| Formula | Theory | Remark | Result |
|---|---|---|---|
| AlN/AlGaN (Al content 81.25%) heterostructure, pseudomorphic on AlN(0001) | HSE06+SOC | - | conduction-band edge of Al₀.₈₁₂₅Ga₀.₁₈₇₅N above that of AlN -0.369 eV; theoretical Eg(AlN) 5.636 eV; theoretical Eg(Al₀.₈₁₂₅Ga₀.₁₈₇₅N) 5.180 eV |
| ZrVSi/CdTe(110) contact | r²SCAN with HSE06 band edges | this method failed its lab check | n-type Schottky barrier height -0.03 eV; p-type Schottky barrier height 1.27 eV |
| Al₂O₃–largely disordered Ca interface, with 7 interfacial O atoms per nm² | r²SCAN with HSE06 band edges | a learned potential made the glass; doubtful | p-type Schottky barrier height 5.425 eV |
| Zr₃Te(110)/BaAgP(112̄0) | r²SCAN+rVV10 | - | shortest distance across the interface 2.52 Å; interfacial dipole shift 0.61 eV |